formula	functional	ρ_calc [g/cm³]	average nearest-neighbour interatomic distance [Å]	length of lattice vector a [Å]	mean bond length between the Ta site and its 8 nearest neighbours [Å]
full-Heusler TaFe2Ga	r²SCAN	11.95	2.538	5.862	2.538